DFT results

Formula & Space group & Case & Theory & Electronic density of states near the Fermi level (within about 0.4 eV) [states/eV per atom] \\
\hline
Zr$_2$Nb$_2$CN & P4mm & Hf at the Zr position (Hf$_\text{Zr}$) (next to 1 N), with 25% hafnium & DFT (r2SCAN) & 0.606 \\
VTa$_2$NbC$_4$ & I-4m2 & neutral Nb vacancy (Vac$_\text{Nb}$), supercell size: 32 atoms & HSEsol & 0.267 \\